We ran r²SCAN0 on CsRbBr2 (P4/mmm) (remark: doubtful: it includes the strain energy of another functional's geometry) and found that its enthalpy of mixing ΔH_mix from the Fm-3m end members RbBr and CsBr is 12.92 meV per atom.